Computed values

| Compound | Space group | Functional | Result |
|---|---|---|---|
| RaHgF4 | C2/c | r2SCAN | mercury electric field gradient (Vzz) -32.1 ×10²¹ V/m²; Hg quadrupolar asymmetry parameter ηQ 0.76; absolute value of eQV_zz/h at the mercury nucleus 300 MHz; maximum mercury nuclear quadrupole resonance (NQR) frequency 164 MHz |
| Co4Ni15Ga | P4/mmm | r2SCAN | gallium electric field gradient (Vzz) -0.09 ×10²¹ V/m²; Ga quadrupolar asymmetry parameter ηQ 0.00; absolute value of eQV_zz/h at the gallium nucleus 0.372 MHz; maximum gallium nuclear quadrupole resonance (NQR) frequency 0.186 MHz |